Computed values

MACE-MPA-0 (machine-learned potential) predicts that AlB2P2Sb (P3m1) (remark: without LO-TO splitting) has a highest phonon wavenumber at q = 0 (without LO–TO splitting) of 529 cm^-1.

PBE gives B12PbSn (No. 123) a volume of 10.7 Å^3/atom.

PBE predicts that Bi2GaInO6 (No. 187) has a calculated minimum direct energy gap of 1.743 eV.

PBE0@PBE predicts that Sn4S2SeTe (No. 6) (biaxial ε_∥ = -1%, (100) plane) has a calculated minimum direct energy gap of 1.863 eV.

PBE gives Fe4GeSi3 (No. 146) (biaxial ε_∥ = +3%, (0001) plane) an a-axis lattice constant of 6.559 Å, a c-axis lattice parameter of 7.728 Å, a mass density of 6.580 g/cm³, a mean nearest-neighbour distance of 2.324 Å, a shortest bond length from Si to its first coordination sphere of 2.328 Å and a distance from silicon to the furthest atom in its first coordination sphere of 2.868 Å.

PBE predicts that NbCr3C4 (Pmmm) has a mass density of 6.547 g/cm³, a mean nearest-neighbour distance of 2.075 Å, an a-axis lattice constant of 3.002 Å, a lattice parameter b of 4.238 Å, a c-axis lattice parameter of 5.919 Å and an average Nb-site bond length (6 nearest neighbors) of 2.159 Å.

PBE predicts that hexagonal La2O3 (P-3m1) (+2% uniaxial strain along [0001]) has a lowest ω_opt(Γ) (< 0 if imaginary) of 94.74 cm^-1, a mean clamped-ion dielectric constant of 4.729, a directionally averaged long-wavelength refractive index of 2.175 and an optical birefringence (extraordinary minus ordinary) of -0.041. As measured, unstrained La2O3 (P-3m1) has an electronic permittivity of 4 (from refractive index squared) and a refractive index of 2.03 (at 589 nm, only one index listed).

LDA gives Cu2GaAlO4 (No. 164) ([11-20] axis strained uniaxially by +0.5%) a volume of 10.2 Å^3/atom.

PET-OMAD-S (machine-learned potential) gives TaVN2 (No. 123) (pressure: 5 GPa) a volume of 9.4 Å^3/atom.

PBE+U gives Sr3RuFeO6 (No. 167) a calculated E_CBM − E_VBM over the mesh k-points only (may exceed the true E_g, taken as 0 if below 0.1 eV) of 0.00 eV.

PET-OMat-S (machine-learned potential) predicts that Ta2TiN3 (No. 174) has a lowest ω_opt(Γ) (< 0 if imaginary) of 154.5 cm^-1.

PBEsol gives Li2Ge5 (No. 127) an enthalpy of formation of -0.11 eV atom⁻¹.